First-principles data

According to r²SCAN+rVV10, tetragonal P42/nmc HfO₂ with Dy substituting 18.8% of the cation sites and charge-compensating vacancies on 4.69% of the O sites (σ = 0, single SQS configuration, Hf₂₆Dy₆O₆₁) (remark: the tetragonal cell is distorted, and is tetragonal only on average; nearer to cubic than to tetragonal) has an average volume per cation of 33.65 Å3.
According to r²SCAN+rVV10, vacancy-compensated Ca-doped Pca2₁ Hf₀.₅Zr₀.₅O₂, Ca on 3.12% of cation sites and vacancies on 1.56% of O sites (epitaxially strained to the (111) plane of the polar phase at 0% biaxial strain, in its own lowest-energy orientation, single Zr₁₆Hf₁₅CaO₆₃ SQS) has an average volume per cation of 33.69 Å3 and an average biaxial film stress σ_f (compressive negative) of 0.2 GPa.
At the r²SCAN+rVV10 level, wurtzite AlN with Fe on 16.7% of the cation sites (stress-free, one quasi-random Al40Fe8N48 cell) (remark: an electronic state is unsure) shows an average volume per cation of 21.19 Å3, a ratio of the c to the a lattice parameter of 1.602, a mean wurtzite internal parameter u of 0.3815 and a net cell spin moment with initial moments aligned parallel of 40 μB.
According to r²SCAN+rVV10, polar orthorhombic (Pca21) Hf0.5Zr0.5O2 with Gd on 3.12% of the cation sites and Ta on 3.12% of the cation sites (stress-free, one quasi-random Hf15Zr15GdTaO64 cell, lowest unconstrained path found for polarization reversal in 32 formula units) (remark: 4f levels left out) has a volume per cation at the transition state of 33.61 Å3 and a calculated band-gap energy (at the transition state) of 4.42 eV.
At the r²SCAN+rVV10 level, the polar Pca2₁ phase of Hf₀.₅Zr₀.₅O₂ with 6.25 cat.% Ce ((001) film, -2% epitaxial strain, one Hf₁₅Zr₁₅Ce₂O₆₄ SQS supercell) shows an average volume per cation of 33.10 Å3, a ⟨δ_polar⟩ of the anions from fluorite sites of 0.293 Å and an average biaxial film stress σ_f (compressive negative) of -9.8 GPa.
At the r²SCAN+rVV10 level, wurtzite Al₀.₆₇Sc₀.₃₃N with C and O substituting for 2.08% and 2.08% of the anions, respectively (σ = 0, single SQS configuration, Al₃₂Sc₁₆CN₄₆O) shows an average volume per cation of 23.03 Å3, a ratio of the c to the a lattice parameter of 1.524 and a mean wurtzite internal parameter u of 0.3970.
At the r²SCAN+rVV10 level, zincblende AlN containing substitutional Mg (8.33 at.%, cation basis) and O (8.33 at.%, anion basis) (σ = 0, single SQS configuration, Al₄₄Mg₄N₄₄O₄) shows an average volume per cation of 21.04 Å3.
At the r²SCAN+rVV10 level, P21/c Hf₀.₅Zr₀.₅O₂ with 6.25% of the cations replaced by Ga, charge-balanced by O vacancies at 1.56% site concentration (epitaxially strained to the (001) plane of the polar phase at +1% biaxial strain, in its own lowest-energy orientation, single Hf₁₅Zr₁₅Ga₂O₆₃ SQS) shows an average volume per cation of 34.24 Å3 and an average biaxial film stress σ_f (compressive negative) of -3.7 GPa.
According to r²SCAN+rVV10, Zn-W co-doped wurtzite GaN with 6.25% Zn and 2.08% W on the cation sites (σ = 0, single SQS configuration, Ga₄₄Zn₃WN₄₈) has an average volume per cation of 22.83 Å3, a ratio of the c to the a lattice parameter of 1.626 and a mean wurtzite internal parameter u of 0.3776.
According to r²SCAN+rVV10, Pca21-phase Hf₀.₅Zr₀.₅O₂ with germanium on 3.12% of its cation sites and charge-uncompensated vacancies on 3.12% of its O sites (fully relaxed, one Zr₁₆Hf₁₅GeO₆₂ SQS, uniform shift-across (SA) switching path through Pbcm, O passing through the cation planes) has a volume per cation at the transition state of 32.62 Å3 and a calculated band-gap energy (at the transition state) of 2.54 eV.
At the r²SCAN+rVV10 level, tetragonal (P42/nmc) ZrO₂ co-doped with Al on 6.25% and Ga on 6.25% of the cation sites, with compensating vacancies on 3.12% of the O sites (σ = 0, single SQS configuration, Zr₂₈Al₂Ga₂O₆₂) (remark: the tetragonal cell is distorted, and is tetragonal only on average) shows an average volume per cation of 33.16 Å3.
At the r²SCAN+rVV10 level, HfO₂ + 6.25 at.% Si (cation basis), orthorhombic Pbca, antipolar (epitaxially strained to the (001) plane of the polar phase at 0% biaxial strain, in its own lowest-energy orientation, single Hf₃₀Si₂O₆₄ SQS) shows an average volume per cation of 32.90 Å3 and an average biaxial film stress σ_f (compressive negative) of 5.1 GPa.
At the r²SCAN+rVV10 level, tetragonal P42/nmc ZrO₂ with La substituting 6.25% of the cation sites and charge-compensating vacancies on 1.56% of the O sites (epitaxially strained to the (111) plane of the polar phase at -2% biaxial strain, in its own lowest-energy orientation, single Zr₃₀La₂O₆₃ SQS) shows an average volume per cation of 34.09 Å3 and an average biaxial film stress σ_f (compressive negative) of -1.9 GPa.
At the r²SCAN+rVV10 level, Yb-doped antipolar orthorhombic Pbca HfO₂ with 12.5% Yb on the cation sites and 3.12% charge-compensating O vacancies on the O sites (σ = 0, single SQS configuration, Hf₂₈Yb₄O₆₂) shows an average volume per cation of 33.57 Å3.
According to r²SCAN+rVV10, non-polar orthorhombic (Pbcn) HfO2 with Si on 12.5% of the cation sites, with the dopants filling adjacent cation planes in turn, normal to the polar phase's a axis (stress-free, Hf28Si4O64 cell) has an average volume per cation of 34.64 Å3.
According to r²SCAN+rVV10, vacancy-compensated Ho-doped Pca2₁ Hf₀.₅Zr₀.₅O₂, Ho on 6.25% of cation sites and vacancies on 1.56% of O sites (σ = 0, single SQS configuration, Hf₁₅Zr₁₅Ho₂O₆₃) has an average volume per cation of 33.85 Å3 and a ⟨δ_polar⟩ of the anions from fluorite sites of 0.273 Å.